[DFT (r2SCAN)] F GB diffusion in fcc Rh (along the Σ3(111)[1-10] STGB) (remark: this method missed its lab check): migration barrier of the pair of substitutional F and a vacancy on Rh sites (along [1-10]) = 1.77 eV, migration barrier of the pair of substitutional F and a vacancy on Rh sites (along [11-2]) = 1.77 eV, migration barrier of the interstitial F (along [1-10]) = 0.84 eV, migration barrier of the interstitial F (along [11-2]) = 0.84 eV